Calculated properties

Within HSE06, CsRbK₄I₆ (C2/m, #12) is found to have an average volume per atom of 48.8 A^3/atom.